First-principles data

Within revPBE, cubic Zn4SeS3 (P-43m, No. 215) (remark: doubtful: it includes the strain energy of another functional's geometry) is found to have an energy of mixing from ZnS and ZnSe in the F-43m structure of 8.068 meV/atom.